Calculations on Ta3C (space group P21/m) with DFT-r2SCAN yield a net spin moment of 0.0 μB/atom.

Calculations on Mg3MnFe4Mo4O16 (space group P2) with r2SCAN+U yield an atomic volume of 11 Å³/atom.

Calculations on BiSiSe3 (space group R-3) with r2SCAN+rVV10 yield a ρ of 5.75 g/cm^3, an energy relative to competing phases of -29 meV per atom and an atomisation energy per atom of 3.57 eV atom⁻¹.

With r2SCAN+U, we obtain for Mg<sub>4</sub>V<sub>3</sub>O<sub>7</sub> (space group C2/m) a B<sub>0</sub> of 174 GPa.

With DFT-r2SCAN, we obtain for tetragonal zirconia a net spin moment of 0.0 μB/atom.

Calculations on CsScO<sub>2</sub> (space group I-42d) with DFT-r2SCAN yield a modulus of rigidity (G) of 18 GPa and a Young's modulus E of 48 GPa.

Calculations on TiV<sub>3</sub>B<sub>8</sub> (space group P6/mmm) with DFT-r2SCAN yield a net spin moment of 0.0 μB/atom.

With r2SCAN+rVV10, we obtain for B2SeS2 (space group I-4) an atomic volume of 20 Å³/atom.

Calculations on Zn<sub>2</sub>MoSiN<sub>4</sub> (space group Pm) with DFT-r2SCAN yield an atomic volume of 10 Å³/atom.

Calculations on calcium carbonate (space group P-1) with DFT-r2SCAN yield a ρ of 2.77 g/cm^3, an energy relative to competing phases of 7 meV per atom and an atomisation energy per atom of 6.07 eV atom⁻¹. In experiments on CaCO3 (R-3c), the cohesive energy is 2850 kJ/mol, or 5.908 eV per atom (standard enthalpy of atomisation). In experiments on CaCO3 (calcite, R-3c), the density is 2.71 g/cm³ (298 K).

With DFT-r2SCAN, we obtain for a (01-15) slab of HfTi<sub>4</sub>Mn<sub>2</sub> (space group R-3m) a work function of 3.7 eV.

Calculations on chalcopyrite BeSnN<sub>2</sub> with r2SCAN+rVV10 yield an atomic volume of 11 Å³/atom.